Calculated properties

Formula; Space group; Theory; Remark; Cs2MoOF5–K2MoOF5 mixing energy (I4mm endmembers as reference) [meV atom⁻¹]
CsKMoOF5; Imm2; r²SCAN; doubtful: the cell and its end members may not have kept one structure; 14.45